Q: What does DFT (r2SCAN) give for the (010) surface of PdNiGe [Amm2] (22.2 Å film)?
A: The density of states within about 0.2 eV of the Fermi level is 0.316 states/eV per atom.